Computed values

BiIn₂Sb (P-4m2) by r2SCAN meta-GGA => formation energy -0.16 eV per atom
ZnRhSr₂ (P2₁/m) by PET-OMat-S (machine-learned potential) => formation energy -0.33 eV per atom